When Sc2In2Se (R-3m) is calculated with GGA-PBEsol, the net magnetization is 0.0 μB/atom.
When Zr5SrO11 (Cmcm, No. 63) is calculated with HSE, the calculated smallest direct gap is 5.49 eV and the calculated fundamental gap including spin–orbit effects is 5.40 eV.